## single Ti adatom at an A step (with a square microfacet) of Pd(111)
RPBE results
remark: the same calculation in r2SCAN+rVV10 missed its lab check on metal adatoms; the adatom is metastable, as it's lower once it enters or rearranges the surface; the program warned about an electronic state; the slab's magnetism may be an artefact
adatom adsorption energy at the lower step edge, referenced to the isolated atom (negative if bound): -6.634 eV